a-Si3N4 with 4.3 NH2/nm² and 4.3 NH/nm², etch step (*N)3Si(OH) + H2O(g) + H2O(g) → (*N)2Si(OH)2 + *NH + H2O(g) (H2O breaking the Si-N back bond, with a second H2O as the proton's relay), at the Si that starts bonded to O at 1.65, N at 1.73, N at 1.78 and N at 1.79 Å, whose 1.78 Å bond breaks, 1.16 nm² cell | r2SCAN+rVV10 (remark: its edge-sharing tetrahedra may be unusually reactive; one patch of a glass that a learned potential made; one site of one small amorphous model; the surface is metastable, as it has a lower form) | vacuum-referenced energy of the slab's highest occupied state after reaction and desorption of any volatile product: -5.13 eV | vacuum-aligned lowest unoccupied level of the product slab, free of gaseous products: -1.25 eV | shift in the out-of-plane dipole per cell relative to the pre-step surface (positive toward vacuum, after reaction and loss of any volatile product): -0.38 e Å
(101) surface of α-cristobalite SiO2 with 4.9 Q³ silanols per nm², reaction O-AlMe2* + H2 → O-AlHMe* + CH4 (co-reactant's ligand exchange; following O-H* + AlMe3 → O-AlMe2* + CH4; the grafted Al is bonded to one O and one OH of the surface), 1.63 nm² cell | r2SCAN+rVV10 | E_HOMO − E_vac of the slab before the reaction step: -6.67 eV | vacuum-referenced LUMO level of the slab prior to the reaction: -1.56 eV | outward dipole moment of the cell at the transition state relative to the unreacted surface: 0.25 e Å